Compound & Space group & Theory & Remark & Result \\
\hline
triclinic C$_{7}$H$_{13}$N$_{5}$ & P-1, #2 & hybrid DFT (HSE06) & - & calculated band gap 6.9 eV \\
monoclinic SnNbF$_{6}$ & C2/m, #12 & DFT (r2SCAN) & - & net magnetization 0.077 T \\
monoclinic TaAu$_{5}$ & C2/m, #12 & DFT (r2SCAN) & - & n(Ta 5d) per atom summed over filled states 4.1; tantalum 5d band centre (filled states only, Fermi level at zero) -2.80 eV; n(Au 5d) per atom summed over filled states 9.7; gold 5d band centre (filled states only, Fermi level at zero) -4.70 eV \\
monoclinic IrSnAs & P2$_{1}$/c, #14 & DFT (r2SCAN) & - & interband part of Im ε(ω) at a photon energy of 3 eV 18; interband part of Im ε(ω) at a photon energy of 5 eV 12 \\
monoclinic Sr$_{6}$AuAs$_{2}$N & P2$_{1}$/c, #14 & r²SCAN+rVV10 & - & nearest-neighbour bond length d(Sr–N) 2.56 angstrom; nearest-neighbour bond length d(Sr–Au) 3.08 angstrom; nearest-neighbour bond length d(Sr–As) 3.10 angstrom \\
rhombohedral Hf$_{2}$Zr$_{3}$P$_{2}$Te$_{4}$ & R-3m, #166 & r²SCAN+rVV10 & - & ΔE$_{f}$ -1.2 eV atom⁻¹ \\
tetragonal Na$_{2}$FeF$_{6}$ & I4/mmm, #139 & r²SCAN+U & - & band-gap shift per unit pressure -35.2 meV/GPa; calculated ∂E$_{g}$/∂(ln V) 1.13 eV; calculated derivative of the smallest direct gap with respect to ln V 1.10 eV; logarithmic derivative of the magnetic moment with respect to volume 0.03; modulus of hydrostatic compression 32.3 GPa \\
orthorhombic YScSe$_{3}$ & Pnma, #62 & DFT (r2SCAN) & - & electron effective mass m$_{n}$* (density of states) 2.2 m0; effective conduction band density of states (300 K) 8.2e+19 per cm³; energy distance from the lowest conduction band to the next 0.00 eV; hole effective mass 0.52 m0; m$_{h}$* (DOS) 0.70 m0; valence band effective density of states N$_{v}$ at 300 K 1.5e+19 per cm³ \\
trigonal CsKPaF$_{6}$ & P-31c, #163 & DFT (r2SCAN) & - & mean atomic volume 25 A^3/atom \\
rhombohedral Te$_{2}$Se & R3m, #160 & GW (G0W0 from r²SCAN) & - & calculated smallest direct gap 0.90 eV; quasiparticle renormalization factor Z at the VBM 0.74; quasiparticle weight at the conduction band minimum 0.77; calculated fundamental gap including spin–orbit effects 0.44 eV; calculated lowest direct bandgap including spin-orbit interaction 0.55 eV \\
monoclinic C$_{14}$H$_{10}$FNO$_{2}$ & P2$_{1}$, #4 & r²SCAN+rVV10 & - & Bader volume averaged over C sites 9.9 Å³; Bader volume averaged over H sites 6.2 Å³; Bader volume averaged over O sites 14.8 Å³; Bader volume averaged over N sites 9.8 Å³; Bader volume averaged over F sites 15.9 Å³ \\
tetragonal BaPt$_{3}$Si & P4mm, #99 & DFT (r2SCAN) & - & volume-normalised absorption cross-section of a small spherical particle in water over 400–700 nm 16 μm²/μm³; volume-normalised absorption cross-section of a small spherical particle in water over 700–1350 nm 4.2 μm²/μm³ \\
orthorhombic SrPd$_{2}$Ga$_{4}$ & Pnma, #62 & DFT (r2SCAN) & - & mean atomic volume 19 A^3/atom \\
rhombohedral K$_{4}$Pu$_{3}$HfS$_{8}$ & R-3m, #166 & hybrid DFT (HSE06) & - & calculated band gap 0.0 eV \\
tetragonal Mg$_{4}$PtCu & I422, #97 & DFT (r2SCAN) & - & R(450 nm) 73 %; R(550 nm) 79 %; R(633 nm) 78 %; R(650 nm) 78 % \\
Fe1 O6 Sn1 Sr2 & Fm$\bar{3}$m & hybrid DFT (HSE06) & - & calculated band gap in one spin channel 3.31 eV \\
orthorhombic RuTa$_{2}$O$_{7}$F & Cmmm, #65 & DFT (r2SCAN) & - & hole effective mass along [001] 0.51 m0; hole effective mass along a 6.0 m0 \\
monoclinic Ba$_{2}$Mg$_{2}$Pd & C2/c, #15 & DFT (r2SCAN) & - & R(450 nm) 48 %; R(550 nm) 55 %; R(633 nm) 58 %; R(650 nm) 58 % \\
Ca8MgPt2 & C2/m & DFT (r2SCAN) & - & ε$_{1}$ at 633 nm -8.5; Im(ε) at 633 nm 7.8 \\
SmPd2Al3 & P6/mmm & DFT (r2SCAN) & - & interband part of Im ε(ω) at a photon energy of 3 eV 14; interband part of Im ε(ω) at a photon energy of 5 eV 8.2 \\
rhombohedral Ca$_{2}$BiS & R-3m, #166 & r²SCAN+rVV10 & elastically unstable & elastic stiffness C11 57.9 GPa; elastic stiffness C12 49.6 GPa; elastic stiffness C13 30.7 GPa; elastic stiffness C33 102 GPa; elastic stiffness C44 37.9 GPa; elastic stiffness C14 16.8 GPa \\
Zr2S3 & P21/m & DFT (r2SCAN) & - & mean Bader effective charge Q$_{B}$ of Zr 1.89 e; mean Bader effective charge Q$_{B}$ of S -1.26 e \\
triclinic C$_{14}$H$_{12}$O$_{2}$S$_{2}$ & P-1, #2 & r²SCAN+rVV10 & - & electron effective mass m* 4.60 m0 \\
triclinic Li$_{2}$NiNpO$_{6}$ & P1, #1 & r²SCAN+U & - & Bader volume averaged over Li sites 3.0 Å³; Bader volume averaged over Ni sites 7.8 Å³; Bader volume averaged over Np sites 13.0 Å³; Bader volume averaged over O sites 13.0 Å³ \\